{"compound": "trigonal PbZnSe2", "space_group": "#156", "method": "rVV10", "hole effective mass mh* harmonically averaged over directions [m_0]": 0.448}
{"compound": "orthorhombic Ga3AsSb2", "space_group": "#44", "system": "uniaxially strained by +1% along [010]", "method": "PET-OMAD-S (machine-learned potential)", "E_strain [meV per atom]": 0.683, "applied uniaxial stress (σ > 0 for tension) [GPa]": 0.815}
{"compound": "orthorhombic Cr2HfZrN4", "space_group": "#65", "system": "-3% (001) biaxial strain", "method": "SCAN", "net magnetization [μB/atom]": 0.68}
{"compound": "monoclinic Ba4HfSnO8", "space_group": "#12", "method": "WC", "ΔHf [eV per atom]": -3.04}
{"compound": "trigonal SnWS2Se2", "space_group": "#156", "system": "at the lattice parameters of SnGeS2Se2", "method": "optB88-vdW", "density of states within about 0.2 eV of the Fermi energy [states/eV per atom]": 0.336}
{"compound": "Mo2RuCu", "space_group": "P4mm", "method": "PBEsol", "remark": "without LO-TO splitting", "top zone-centre optical mode [cm^-1]": 231}
{"compound": "KBe2BO3F2", "space_group": "R-3c", "system": "-1.2% uniaxial strain along [0001]", "method": "PET-OMat-S (machine-learned potential)", "E_strain [meV per atom]": 0.188, "applied uniaxial stress (σ > 0 for tension) [GPa]": -0.397}
{"compound": "orthorhombic Ba2ZrTiO6", "space_group": "#38", "system": "uniaxially strained by +0.5% along [100]", "method": "PBE", "conduction-band effective mass [m_0]": 0.74}